Compound  Space group  System  Method  Remark  Result
B4N3P  Cm  -  vdW-DF2  -  formation energy -0.5 eV per atom
BaHOI  P6_3mc, no. 186  -  DFT-r2SCAN  -  formation energy -2.1 eV per atom
WGe2 (tungsten germanide)  I4/mmm, no. 139  under uniaxial strain of +0.75% in the [100] direction  optB88-vdW  -  volume 16 Å³ per atom
ScRuCo2C (scandium ruthenium cobalt carbide)  P4/mmm, no. 123  biaxial ε_∥ = +2%, (001) plane  DFT-PBEsol  -  volume 12 Å³ per atom
ordered In1.5Al0.5S3  Cm, no. 8  pressure: 2 GPa  HSE06+D3  -  calculated smallest direct gap 1.871 eV
Ru5Si (ruthenium silicide)  P2/m, no. 10  -  DFT-HSE06  -  density of states within about 0.4 eV of the Fermi level 0.737 states/eV per atom
TaF4 (tantalum fluoride)  I4/mmm, no. 139  under biaxial strain of -3% in the (001) plane, other dimensions fixed  rVV10  -  density of states within about 0.2 eV of the Fermi level 0.587 states/eV per atom; energy relative to the unstrained cell 26.15 meV/atom; mean in-plane stress, positive in tension -11.69 GPa
Mg-La-Sc compound Mg6LaSc  P4/mmm, no. 123  -  DFT (LDA)  -  density of states within about 0.2 eV of the Fermi level 0.587 states/eV per atom
CaLaAlGaSi2  C2/m, no. 12  -  AM05  doubtful: it includes the strain energy of another functional's geometry  formation energy -0.5 eV per atom
SrTiP2O8  C2/m, no. 12  -  HSE12s  -  calculated smallest direct gap 4.870 eV
Rb2CsIrO6 (rubidium cesium iridium oxide)  Fm-3m, no. 225  -  DFT-PBEsol  doubtful: two programs disagree under PBEsol  median energy of the optical transitions 1.873 eV
Au5Sn  R32  -  DFT-r2SCAN  without LO-TO splitting  highest zone-center phonon 133 cm⁻¹
Mg-Hf-Pt compound MgHf2Pt2  Immm, no. 71  -  DFT-HSE06  -  density of states within about 0.2 eV of the Fermi level 0.385 states/eV per atom
Zr3MoSi2Ge2  Pmm2, no. 25  -  DFT-PBEsol  -  formation energy -0.5 eV per atom
Mg-Au-Al compound MgAu2Al  P4/mmm, no. 123  -  DFT (LDA)  -  density of states within about 0.2 eV of the Fermi level 0.262 states/eV per atom; mean Fermi velocity 11.20 10⁵ m/s
RbIn2TlSe4 (rubidium indium thallium selenide)  P-6m2, no. 187  biaxial ε_∥ = -1%, (10-10) plane  DFT-r2SCAN  -  energy relative to the unstrained cell 1.303 meV/atom; mean in-plane stress, positive in tension -0.754 GPa
RbLiCdO2 (rubidium lithium cadmium oxide)  C2/m, no. 12  -  DFT-HSE06  -  calculated band gap 2.6 eV
Na2TiTeO6  R3, no. 146  -  DFT-HSE06  -  calculated band gap 4.5 eV
Si3Ge2Sn  I-4m2, no. 119  under uniaxial strain of +2.4% in the [001] direction  OFR2  -  energy relative to the unstrained cell 2.977 meV/atom; uniaxial stress, positive in tension 2.263 GPa
ZrMoS4 (zirconium molybdenum sulfide)  Pmmn, no. 59  under uniaxial strain of +2.4% in the [100] direction  GFN1-xTB (tight binding)  doubtful: it relaxed to a cell whose proportions differ from the given one's by over 8%  energy relative to the unstrained cell 3.334 meV/atom; uniaxial stress, positive in tension 2.003 GPa
AlGaSbBi  I2_12_12_1, no. 24  -  DFT-HSE06  -  hole mass (harmonic mean over directions) 0.058 m_e; highest zone-centre vibration of the computed cell 306.8 cm⁻¹; energy of mixing from Ga2SbBi and Al2SbBi in the P-4m2 structure 3.851 meV/atom
LiSrZnF6  P312  -  HISS  -  volume 13 Å³ per atom
Ge7C  Amm2, no. 38  biaxial ε_∥ = +1.6%, (001) plane  GFN1-xTB (tight binding)  -  volume 22 Å³ per atom
Sc-Zr-Cu-Zn compound ScZrCuZn  P4mm, no. 99  -  optB86b-vdW  -  density of states within about 0.2 eV of the Fermi level 1.110 states/eV per atom; mean Fermi velocity 1.970 10⁵ m/s; spin polarisation near the Fermi level 1.17 %; largest spin moment on one atom 0.189 μB